r2SCAN predicts that Co3 Ni1 (space group P63/mmc) has an energy of formation of -0.02 eV/atom. PBEsol predicts that eta-Nb3Ni2Si has an energy of formation of -0.45 eV/atom. G₀W₀@r2SCAN predicts that MgB12H12 (magnesium dodecahydro-closo-dodecaborate) (space group R-3) (start: r²SCAN) has a least direct gap by G0W0 from r2SCAN of 7.56 eV and an excess of the least direct gap over the band gap by G0W0 from r2SCAN of 0.00 eV. r2SCAN predicts that SrCaLaCu2ZnSi3 (space group P63mc) has a density of 4.61 g/cm³, an energy above competing phases of 12 meV/atom, a cohesive energy of 4.00 eV/atom and a states at Fermi level of 0.23 per eV per atom. r2SCAN+U gives NiAl2O4 (nickel aluminate) (space group Pnma) a bulk modulus of 175 GPa. r2SCAN+rVV10 gives Li3Ag2Al3Se6Br2 (space group I-43m) an energy of formation of -1.07 eV/atom. r2SCAN predicts that As4 Hf8 Pt1 Te8 (space group R-3m) has a net moment of 0.00 μB/atom. r2SCAN predicts that In2AlN3 (space group Cmc21) has an energy of formation of -0.60 eV/atom.